Calculated properties

1. AcVO3 [Pm-3m]: r2SCAN atomic volume 12.4 Å^3/atom
2. SiSn$_4$Te$_5$ (011) [P1]: r2SCAN+rVV10 surface formation energy 0.39 J m⁻²